Computed values

Q: What does AM05 give for monoclinic Hf6N5 (space group C2/m) (remark: doubtful: it includes the strain energy of another functional's geometry)?
A: The formation energy is -1.9 eV per atom.

Task: estimate the HSE result for trigonal Ta3Nb2V2N7 (space group P3m1).
Answer: formation energy -1.2 eV per atom